RuAl (CsCl structure) Σ3 (112)[1$\bar{1}$0] STGB containing Ag substituted for Al, 1.15 solute atoms per nm² by LAK + Landauer transport (remark: the same calculation in r2SCAN missed its lab check on pure metals' clean boundaries; a lower, rearranged form isn't counted; may not be converged) => specific resistance added to the clean boundary's 0.095 fΩ m², specific resistance 0.792 fΩ m², mean electron reflection probability 51.9 %, Landauer conductance per area 0.6556 ×10¹⁵ S/m²
fluorine as an impurity at the Σ = 11 (113) symmetrical tilt boundary about [1$\bar{1}$0] in b.c.c. molybdenum, interstitial, 1.01 solute atoms per nm² by LAK + Landauer transport (remark: the same calculation in r2SCAN missed its lab check on pure metals' clean boundaries; may not be converged) => specific resistance added to the clean boundary's 0.067 fΩ m², specific resistance 0.977 fΩ m², mean electron reflection probability 53.5 %, Landauer conductance per area 0.5470 ×10¹⁵ S/m²
Al at the Σ27 (115)[1-10] symmetric tilt grain boundary in fcc Cu, substituting for Cu, 1.0 solute atoms per nm² by PBEsol + Landauer transport (remark: the same calculation in r2SCAN missed its lab check on pure metals' clean boundaries; may depend on the cell's size; may not be converged; the boundary changed form in its last relaxation) => specific resistance added to the clean boundary's 0.011 fΩ m², specific resistance 0.132 fΩ m², mean electron reflection probability 13.0 %, Landauer conductance per area 0.9851 ×10¹⁵ S/m²
Si-doped Σ5 (210)[001] symmetric tilt grain boundary in fcc Rh, substituting for Rh, 1.24 solute atoms per nm² by PBEsol + Landauer transport (remark: the same calculation in r2SCAN missed its lab check on pure metals' clean boundaries; may not be converged) => specific resistance added to the clean boundary's 0.083 fΩ m², specific resistance 0.400 fΩ m², mean electron reflection probability 48.4 %, Landauer conductance per area 1.209 ×10¹⁵ S/m²
C at the (10-13)[1-210] symmetric tilt grain boundary in hcp Ru, interstitial, 4.5 solute atoms per nm² by LAK + Landauer transport (remark: the same calculation in r2SCAN missed its lab check on pure metals' clean boundaries; may not be converged) => specific resistance added to the clean boundary's 0.070 fΩ m², specific resistance 0.389 fΩ m², mean electron reflection probability 40.7 %, Landauer conductance per area 1.046 ×10¹⁵ S/m²
NiAl (CsCl structure) Σ3 (111)[1$\bar{1}$0] STGB containing Al substituted for Ni, 1.76 solute atoms per nm² by LAK + Landauer transport (remark: the same calculation in r2SCAN missed its lab check on pure metals' clean boundaries; may not be converged) => specific resistance added to the clean boundary's 0.065 fΩ m², specific resistance 0.783 fΩ m², mean electron reflection probability 45.8 %, Landauer conductance per area 0.5851 ×10¹⁵ S/m²
O at the Σ5 (210)[001] symmetric tilt grain boundary in fcc Ir, interstitial, 3.03 solute atoms per nm² by r²SCAN + Landauer transport (remark: this method missed its lab check on pure metals' clean boundaries; the solute changed the boundary's structure) => specific resistance added to the clean boundary's 0.212 fΩ m², specific resistance 0.670 fΩ m², mean electron reflection probability 57.8 %, Landauer conductance per area 0.8638 ×10¹⁵ S/m²
O at the asymmetric 31° grain boundary (-5 -3 4)/(-3 2 1) in θ-CuAl2, lowest arrangement found, 1.81 solute atoms per nm² by LAK + Landauer transport (remark: the same calculation in r2SCAN missed its lab check on pure metals' clean boundaries) => specific resistance added to the clean boundary's 0.127 fΩ m², specific resistance 1.16 fΩ m², mean electron reflection probability (incident from the (-5 -3 4) grain) 52.6 %, mean electron reflection probability (incident from the (-3 2 1) grain) 51.2 %, Landauer conductance per area 0.4470 ×10¹⁵ S/m²